First-principles data

* H₆Mg₂Sr (space group P-31m), point defect Au_Mg, 1 in 6: AM05 (remark: doubtful: it includes the strain energy of another functional's geometry) energy of substitution 1.98 eV
* Hf5C4N (space group C2/m), (110) surface, 12.3 Å film: PET-OMat-S (machine-learned potential) surface formation energy 3.34 J m⁻²
* Mg₂NbO₆Sc (space group R3): HSE12s calculated largest energy gap near the Fermi level 5.703 eV, calculated occupied-unoccupied gap 5.703 eV
* CuNb₃ (space group Pm-3n): r2SCAN+SOC near-Fermi-level density of states (DOS, window half-width ≈ 0.4 eV) 1.118 states/eV per atom